DFT results

Cu(CF3C(O)CC(CF3)O) adsorbed on Al-terminated θ-CuAl2(001)
functional: RPBE//rev-vdW-DF2
remark: the same calculation in rev-vdW-DF2 missed its lab check
reaction energy of formation from solid copper and the gases H₂O, CH₄, HF and H₂: 10.74 eV

disordered RuO2 layer on Ru(0001), with 3.8 OH per nm² (a model of ruthenium's native oxide), reaction O-H* + Hf(NMe2)4 → O-Hf(NMe2)3* + HNMe2 (Hf(NMe2)4 = tetrakis(dimethylamido)hafnium) at a full inhibitor layer of acetic acid (bound by AcOH + OH* → C2H3O2* + H2O; 3.8 per nm²), less one molecule per cell,, 1.57 nm² cell
functional: rev-vdW-DF2//r2SCAN+rVV10
remark: not checked against measurements; from a constrained structure, not a true saddle; its electronic state is in doubt; one patch of a glass that a learned potential made; other bonds change too; the reference layer relaxed to a lower form
TS energy relative to separated reactants: -1.85 eV
transition-state energy difference between the inhibited and uninhibited surfaces (inhibited − uninhibited, each at its best site): 0.94 eV

indium gallium zinc oxide in P2/m, Co substituting for Ga, ordered cations, spin moment of 3 μB in the +1 charge state and 4 μB in the 0 charge state
functional: r2SCAN meta-GGA
remark: the spin is unsure; a lower electronic state was found; such barriers missed their lab check, and real ones can be far lower
classical thermal barrier for electron capture from the 1D configuration-coordinate model, starting charge state +1: 0.12 eV
classical hole capture barrier at charge 0 from the configuration coordinate diagram: 0.08 eV

Lu₄NiGa₁₂ in Im3̄m, r2SCAN-optimized geometry
functional: LAK
areal ballistic conductance for transport normal to the (001) plane: 0.234 ×10¹⁵ S/m²
areal ballistic conductance for transport normal to the (110) plane: 0.234 ×10¹⁵ S/m²
areal ballistic conductance for transport normal to the (111) plane: 0.239 ×10¹⁵ S/m²